Relaxed structures from a DFT study of (2,4-dimethylpentadienyl)(ethylcyclopentadienyl)ruthenium adsorbed on Ru(0001), with a full layer of H in fcc hollows

They can include metastable forms and reference structures, such as a clean host or a free molecule. Learned potentials proposed many of the starting structures, and made any amorphous part.

A slab (C14H36Ru65), relaxed in r2SCAN+rVV10 with the first 32 atoms held:
115
Lattice="10.788 0 0 -5.394 9.3427 0 0 0 31" pbc="T T F"
Ru 0 1.557 5
Ru 2.697 1.557 5
Ru 5.394 1.557 5
Ru 8.091 1.557 5
Ru -1.349 3.893 5
Ru 1.349 3.893 5
Ru 4.045 3.893 5
Ru 6.743 3.893 5
Ru -2.697 6.229 5
Ru 0 6.229 5
Ru 2.697 6.229 5
Ru 5.394 6.229 5
Ru -4.045 8.564 5
Ru -1.349 8.564 5
Ru 1.349 8.564 5
Ru 4.045 8.564 5
Ru 1.349 0.779 7.126
Ru 4.045 0.779 7.126
Ru 6.743 0.779 7.126
Ru 9.44 0.779 7.126
Ru 0 3.114 7.126
Ru 2.697 3.114 7.126
Ru 5.394 3.114 7.126
Ru 8.091 3.114 7.126
Ru -1.349 5.45 7.126
Ru 1.349 5.45 7.126
Ru 4.045 5.45 7.126
Ru 6.743 5.45 7.126
Ru -2.697 7.786 7.126
Ru 0 7.786 7.126
Ru 2.697 7.786 7.126
Ru 5.394 7.786 7.126
Ru 0.006 1.554 9.232
Ru 2.702 1.554 9.233
Ru 5.399 1.554 9.234
Ru 8.096 1.555 9.232
Ru -1.344 3.891 9.232
Ru 1.354 3.89 9.231
Ru 4.051 3.89 9.233
Ru 6.747 3.89 9.229
Ru -2.692 6.226 9.233
Ru 0.005 6.226 9.232
Ru 2.702 6.226 9.232
Ru 5.399 6.226 9.231
Ru -4.041 8.562 9.232
Ru -1.344 8.561 9.231
Ru 1.353 8.562 9.233
Ru 4.05 8.562 9.233
Ru 1.356 0.774 11.339
Ru 4.054 0.773 11.338
Ru 6.751 0.774 11.339
Ru 9.446 0.772 11.335
Ru 0.01 3.111 11.335
Ru 2.703 3.109 11.334
Ru 5.404 3.11 11.338
Ru 8.095 3.112 11.336
Ru -1.341 5.446 11.335
Ru 1.357 5.446 11.337
Ru 4.054 5.447 11.338
Ru 6.75 5.444 11.337
Ru -2.688 7.781 11.338
Ru 0.007 7.782 11.338
Ru 2.706 7.782 11.339
Ru 5.4 7.782 11.336
H -1.346 2.343 12.353
H 1.349 2.326 12.375
H 4.067 2.323 12.365
H 6.755 2.331 12.378
H -2.693 4.663 12.374
H 0.018 4.659 12.365
H 2.71 4.677 12.366
H 5.401 4.666 12.377
H -4.031 6.996 12.363
H -1.34 7.008 12.371
H 1.355 6.998 12.377
H 4.055 6.998 12.376
H -5.381 9.339 12.371
H -2.685 9.335 12.373
H 0.01 9.337 12.377
H 2.709 9.337 12.378
H -0.753 1.694 14.298
H 2.772 3.04 14.293
H -1.062 5.274 14.384
H 1.256 4.823 14.543
H 1.734 0.59 14.579
H 5.567 7.948 14.638
H -3.533 7.465 14.833
H 4.07 3.901 15.123
C 3.209 3.24 15.274
H -0.939 6.804 15.257
C -4.353 8.017 15.298
C -0.715 1.609 15.374
C -1.069 5.723 15.379
C 1.431 0.137 15.529
C 1.216 4.715 15.626
H 3.583 2.301 15.685
H -2.049 5.558 15.829
H 8.227 2.689 16.041
C 0.301 0.922 16.111
H 2.299 0.187 16.194
C 2.221 3.882 16.208
H 6.179 7.528 16.24
C 9.116 2.129 16.295
C 0.019 5.17 16.259
Ru 0.275 3.07 16.707
C -0.044 1.028 17.497
C 9.535 1.763 17.614
C 2.2 3.537 17.592
C -0.208 4.963 17.651
H 2.858 2.716 17.868
H -1.231 5.127 17.98
H 0.532 0.626 18.318
H 2.098 4.281 18.368
H 0.53 5.228 18.394
H 9.031 2.012 18.535
